* Cu2 Ga1 In1 S4 (space group I-4, tetragonal): the study of doping limits (r2SCAN, against HSE06's band edges) p-type Fermi-level pinning energy above the valence-band maximum -0.18 eV, depth of the n-type pinning level below the bottom of the conduction band 0.20 eV